First-principles data

Q: What does DFT-HSE06 give for Sn_In–Zn_Ga in monoclinic InGaZnO4 [#10] (Ga and Zn ordered in rows, charge +1, spin 1/2, on the In site with 6 O at a mean 2.19 Å, about Cs symmetry, nucleus: Zn with 4 O at 1.97 Å, part of the defect, 2.52 Å from the atom with the most spin) (remark: the isotropic part lacks core polarization)?
A: The isotropic hyperfine coupling constant of ⁶⁷Zn is -19.1 MHz and the ⁶⁷Zn anisotropic hyperfine constant b (A∥ = a + 2b) is 2.04 MHz.

Task: estimate the PBEsol on HSE06 geometries result for Cu_Zn–H_i in ZnO (charge +1, spin 1/2, about Cs symmetry, nucleus: Zn with 4 O at 1.96 to 2.02 Å, 3.04 Å from the atom with the most spin, mean of 2 alike) (remark: the isotropic part lacks core polarization).
Answer: isotropic hyperfine coupling constant of ⁶⁷Zn -2.83 MHz and ⁶⁷Zn anisotropic hyperfine constant b (A∥ = a + 2b) -0.56 MHz